According to a mean-field microkinetic model on r²SCAN+rVV10//rev-vdW-DF2 (worse than guessing on published processes), Mo-on-Mo(110) ALD (thermal, first reactant Mo((CH3)3CN)2Cl2, second reactant H2O) (doses: 10 Pa for 2 s then 100 Pa for 10 s, with 5 s purges) (remark: this model missed its lab check; the model has no sink for the precursor's carbon, so any that stays limits growth; saturation is unsure, as dense layers rebuild the surface; no growth of Mo, with solid C favoured; that may be false, as this functional puts deposition too far uphill) has a net Mo growth per cycle (100 °C) of 0.00 atoms/nm², a net Mo growth per cycle (200 °C) of 0.00 atoms/nm² and a net Mo growth per cycle (300 °C) of 0.00 atoms/nm².